| Crystal | Space group | Case | Method | Result |
|---|---|---|---|---|
| hcp Ru | - | +3% [0001] uniaxial strain | GFN1-xTB (tight binding) | lowest optical phonon at the zone centre (negative if imaginary) 129.3 cm⁻¹ |
| cubic Sn7C | P-43m, cubic | shear strain of +1.5% between the [001] and [110] directions | PET-MAD-S 1.6 (machine-learned potential) | lowest optical phonon at the zone centre (negative if imaginary) 49.70 cm⁻¹ |
| C2H2O4 | P21/c | at 3 GPa | rVV10 | lowest optical phonon at the zone centre (negative if imaginary) 90.19 cm⁻¹ |
| orthorhombic TiMoN2 | Pmmn, orthorhombic | - | PET-OMat-S (machine-learned potential) | lowest optical phonon at the zone centre (negative if imaginary) 208.8 cm⁻¹ |
| trigonal SrMgO2 | P3121, trigonal | - | rigid-ion Morse (force field) | lowest optical phonon at the zone centre (negative if imaginary) 32.47 cm⁻¹ |
| orthorhombic Nb3MoRu2 | Cmmm, orthorhombic | biaxially strained by +1.5% in the (001) plane | GGA-PBEsol | lowest optical phonon at the zone centre (negative if imaginary) 114.8 cm⁻¹ |
| rhombohedral KScS2 | R-3m, rhombohedral | - | r2SCAN meta-GGA | lowest optical phonon at the zone centre (negative if imaginary) 118.5 cm⁻¹; mean electronic relative permittivity 5.111; long-wavelength refractive index (mean over directions) 2.261; birefringence (extraordinary less ordinary index) -0.367 |
| tetragonal BeMgCd2Te4 | P-42m, tetragonal | - | GGA-PBEsol | lowest optical phonon at the zone centre (negative if imaginary) 35.90 cm⁻¹; mean electronic relative permittivity 7.686; long-wavelength refractive index (mean over directions) 2.772; birefringence (extraordinary less ordinary index) 0.018 |